First-principles data

PBEsol gives Sr2LaRuO6 (space group R-3) a magnetization M of 0.30 Bohr magnetons per atom. LDA predicts that the (110) surface of Fe3Si (space group Fm-3m) (9.9 Å film) has a magnetization M of 1.32 Bohr magnetons per atom. PBE predicts that the (100) surface of rutile MoO2 (space group P42/mnm) (9.3 Å film) has a magnetization M of 0.65 Bohr magnetons per atom. r2SCAN+rVV10 gives the (10-10) surface of NiAs-type CrSb (space group P63/mmc) (6.8 Å film) a magnetization M of 1.53 Bohr magnetons per atom. r2SCAN predicts that a thin (001)-oriented layer of CoFe (≈8-Å-thick layer, film plane {110} in the underlying cubic frame, outermost Fe exchanged for Ru) has a magnetization M of 1.30 Bohr magnetons per atom. HSE06 gives the (100) surface of RhCuF8 (space group Imm2) (9.3 Å film) a magnetization M of 0.33 Bohr magnetons per atom. PBE predicts that Mn3Ga (space group P-6m2) (remark: doubtful) has a magnetization M of 0.35 Bohr magnetons per atom. As measured, Mn3Ga (tetragonal D0_22, I4/mmm) has a saturation moment per atom of 0.25 μB (approximate value). PBEsol predicts that the (010) surface plane of beta-iron monoboride (film thickness 8.8 Å) has a magnetization M of 0.59 Bohr magnetons per atom. LDA predicts that a sheet of tetragonal FeTe (space group P4/nmm) (1 layer) has a magnetization M of 0.97 Bohr magnetons per atom. PBEsol predicts that the (001) surface of Fe (space group Fm-3m) (7.3 Å film) has a magnetization M of 1.54 Bohr magnetons per atom. PBE predicts that the (110) surface plane of MnCoPtNi (space group Pmm2) (film thickness 6.4 Å) has a magnetization M of 1.65 Bohr magnetons per atom. r2SCAN gives Nb3VO8 (space group Immm) a magnetization M of 0.33 Bohr magnetons per atom. BLYP predicts that V2CoNiSi2 (space group P-4m2) has a magnetization M of 0.14 Bohr magnetons per atom. PBE+D3(BJ) predicts that a freestanding sheet of FeNbTe3 (space group P21/m) (2-layer-thick film) has a magnetization M of 0.38 Bohr magnetons per atom. WC gives the (100) surface plane of MnSnGe (space group P4/nmm) (film thickness 8.6 Å) (remark: not the ground state) a magnetization M of 0.88 Bohr magnetons per atom. PBEsol gives Co2NiAl (space group I4/mmm) a magnetization M of 0.69 Bohr magnetons per atom. LAK predicts that Fe6Sn3SiGe2 (space group P3m1) has a magnetization M of 1.15 Bohr magnetons per atom. PBEsol gives the (100) surface plane of Nb2CrMnP2 (space group Pmn21) (film thickness 7.0 Å) a magnetization M of 0.53 Bohr magnetons per atom. HSE06 predicts that a freestanding sheet of H4FeMnO4 (space group P2/m) (layer number N = 1) (remark: not the ground state) has a magnetization M of 0.90 Bohr magnetons per atom. PBEsol gives the (101) surface plane of CuAl2-type iron digermanide (film thickness 5.6 Å) (remark: not the ground state) a magnetization M of 0.44 Bohr magnetons per atom. r2SCAN predicts that the (100) surface plane of CaBeTiPb2 (space group P4/nmm) (film thickness 4.5 Å) has a magnetization M of 0.30 Bohr magnetons per atom. r2SCAN predicts that SbVO4 (space group I-4m2) (remark: not the ground state) has a magnetization M of 0.33 Bohr magnetons per atom. PW91 predicts that Co4Pd (space group Immm) has a magnetization M of 1.45 Bohr magnetons per atom. PBEsol predicts that the (11-20) surface plane of K4PtNi (space group R-3m) (film thickness 10.7 Å) (remark: doubtful: the smearing may have much effect on the result) has a magnetization M of 0.01 Bohr magnetons per atom.